Simulation summary

Formula & Case & Functional & Result \\
\hline
gaseous GeH2(SMe2) & - & PBE0-D3(BJ) & d(Ge-H), centre to ligand 1.597 angstrom; d(Ge-S), centre to ligand 2.431 angstrom; intrinsic atomic orbital charge on the central Ge -0.11 e; atoms-in-molecules (AIM) charge of the central Ge atom 0.69 e \\
second transition state in the aqueous cleavage of the Ge-H bond of GeH(GeH3)(OH)-H (a cluster model of germanium) by OH⁻ & 3 further explicit waters, etchant at 1 mol/L, associative path; at this point: Ge-H breaks & B3LYP-D4/C-PCM & internuclear distance of the scissile Ge–H bond to the leaving group 2.669 angstrom; imaginary frequency (absolute value) 211 cm-1 \\